Computed values

compound	case	theory	remark	result
clean (001)-oriented C54 TiSi₂ surface	surface Ti atom (bonded to 8 Si, and to O of the adsorbate; level with the adsorbate-free surface's top heavy atom) beside intact adsorbed iPrOH, areal coverage of 0.64 per square nanometer	RPBE ΔSCF on r2SCAN+rVV10 geometries	its lab check passed, but had no case like this; the thin slab distorts; the surface is metastable, as it has a lower form	XPS chemical shift of Ti 2p3/2 from the substrate component 0.67 eV
TiN(111) slab capped by a complete O plane in place of the next N plane, with one O–H bond per three capping O atoms	surface Ti atom (bonded to 2 O and 3 N, and to N of the adsorbate; 1.1 Å below the adsorbate-free surface's top heavy atom; one of 2 alike) beside intact adsorbed NO, areal coverage of 1.08 per square nanometer	r2SCAN ΔSCF on r2SCAN+rVV10 geometries	its lab check passed, but had no case like this; an idealized termination; a bond of the surface opens	XPS chemical shift of Ti 2p3/2 from the substrate component 0.39 eV; ΔBE_initial(Ti 2p3/2) vs. substrate peak 0.33 eV; final-state contribution to the Ti 2p3/2 core-level shift relative to the substrate peak 0.06 eV